Computed values

According to r²SCAN, Y2Sc2AlN5 [R3m, #160] (+2% uniaxial deformation along [1-100], cell otherwise fixed) has a lowest optical phonon frequency at Γ (imaginary shown as negative) of 98.83 1/cm. At the HSE06+D3 level, Mg2Al2S2Se3 [P-3m1] (-1.5% uniaxial strain along [1-100]) shows a lowest optical phonon frequency at Γ (imaginary shown as negative) of 36.80 1/cm. At the HSE06 level, ScCoFeGe2 [I-4m2, #119] (biaxial ε∥ = -2.25%, (001) plane) shows a lowest optical phonon frequency at Γ (imaginary shown as negative) of 139.8 1/cm. According to SevenNet-0 (machine-learned potential), Ag3HfF7 [Cm, #8] has a lowest optical phonon frequency at Γ (imaginary shown as negative) of 16.46 1/cm. According to MACE-MPA-0 (machine-learned potential), Ba2CoAgC [P4/mmm, #123] (P = 1.5 GPa) has a lowest optical phonon frequency at Γ (imaginary shown as negative) of 17.59 1/cm. At the HISS+SOC level, Ta3In [P4/mmm, #123] shows a lowest optical phonon frequency at Γ (imaginary shown as negative) of 118.0 1/cm. According to PBEsol, Zn3CdSSe2Te [P1, #1] (+1.6% uniaxial strain parallel to [001]) has a lowest optical phonon frequency at Γ (imaginary shown as negative) of 56.87 1/cm. According to HSE06, SnGe4C [I-4m2, #119] (P = 2 GPa) has a lowest optical phonon frequency at Γ (imaginary shown as negative) of 55.89 1/cm. According to BLYP, La2PtPdP2 [P-6m2, #187] (biaxial ε∥ = +2%, (0001) plane) has a lowest optical phonon frequency at Γ (imaginary shown as negative) of 50.53 1/cm. At the PET-OMat-S (machine-learned potential) level, BaIn2Ga2 [I4/mmm, #139] (P = 6 GPa) shows a lowest optical phonon frequency at Γ (imaginary shown as negative) of 59.00 1/cm. According to HSE06, Cd4Hg2Se2TeS3 [C2, #5] (P = 4 GPa) has a lowest optical phonon frequency at Γ (imaginary shown as negative) of 14.50 1/cm. According to HSE06, ZnPt5P [P4/mmm] has a lowest optical phonon frequency at Γ (imaginary shown as negative) of 62.34 1/cm.